According to r²SCAN, BaTiSeS2 (C2221) has an E_f of -1.88 eV/atom.
At the r²SCAN level, Cs2Hg(CO3)2 (C2/m) shows an E_f of -1.50 eV/atom.
At the r²SCAN level, Ag2AuGa (Pnma) shows a real part of the dielectric function at 633 nm of -14 and an imaginary part of the relative permittivity at 633 nm of 14.
According to r2SCAN+U, CoIn2TeO8 (Cmmm) has a 5s-projected electron count per Te site in the occupied bands of 0.7, a mean energy of the filled tellurium 5s states measured from the Fermi level of -9.54 eV, a 5p-projected electron count per Te site in the occupied bands of 1.2, a mean energy of the filled tellurium 5p states measured from the Fermi level of -5.42 eV, a 2p-projected electron count per O site in the occupied bands of 4.9 and a mean energy of the filled oxygen 2p states measured from the Fermi level of -2.50 eV.
According to r²SCAN, K2BaPu3O12 (P-1) has a net spin moment of 0.11 μ_B/atom.
According to r2SCAN+rVV10, Tm6CoBi2 (P-62m) has an average QTAIM atomic volume of Tm of 20.3 Å³, an average QTAIM atomic volume of Co of 31.1 Å³ and an average QTAIM atomic volume of Bi of 40.1 Å³.
According to r²SCAN, BaLaIn (P4/nmm) has a zz component of the Ba electric-field-gradient tensor in its principal axis system of 6.19 ×10²¹ V/m², an asymmetry parameter of the electric field gradient at Ba of 0.00, a magnitude of the Ba quadrupole coupling constant of 35.3 MHz, a position of the highest-frequency peak in the barium NQR spectrum of 17.7 MHz, a zz component of the La electric-field-gradient tensor in its principal axis system of -3.97 ×10²¹ V/m² and an asymmetry parameter of the electric field gradient at La of 0.00.
At the r2SCAN+rVV10 level, Rb3Ag2HgCl9 (P-3m1) shows an imaginary part of the interband dielectric function at 0.5 eV of 20, an imaginary part of the interband dielectric function at 0.75 eV of 7.6, an imaginary part of the interband dielectric function at 1 eV of 2.5, an imaginary part of the interband dielectric function at 1.25 eV of 0.98, an imaginary part of the interband dielectric function at 1.5 eV of 1.0 and an imaginary part of the interband dielectric function at 2 eV of 0.46.
According to r²SCAN, La2Cu3ZnGe4 (P-4m2) has a ħω_p of 4.01 eV, a root-mean-square Fermi velocity of 6.63 ×10⁵ m/s, a λ × ρ_0 of 21.8 ×10⁻¹⁶ Ω m², a lowest free-carrier plasma energy of 3.19 eV, an ω_p,max of 4.36 eV and a ρ_0λ along the best axis of 19.6 ×10⁻¹⁶ Ω m².
According to r2SCAN+rVV10, Sr2RhPd3Bi4 (P-4m2) has a real part of the dielectric function at 633 nm of -4.9 and an imaginary part of the relative permittivity at 633 nm of 8.4.
At the r2SCAN shifted to the HSE06 gap level, CaSc2S4 (Pnma) shows a refractive index along the a axis at 589 nm of 2.68, a real part of the refractive index for E ∥ b at 589 nm of 2.77 and a refractive index n_c at 589 nm of 2.76.
At the r²SCAN level, HfTi2Mo (Immm) shows a zz component of the Hf electric-field-gradient tensor in its principal axis system of -12.9 ×10²¹ V/m², an asymmetry parameter of the electric field gradient at Hf of 0.49, a magnitude of the Hf quadrupole coupling constant of 1050 MHz, a position of the highest-frequency peak in the hafnium NQR spectrum of 219 MHz, a zz component of the Ti electric-field-gradient tensor in its principal axis system of 2.52 ×10²¹ V/m² and an asymmetry parameter of the electric field gradient at Ti of 0.48.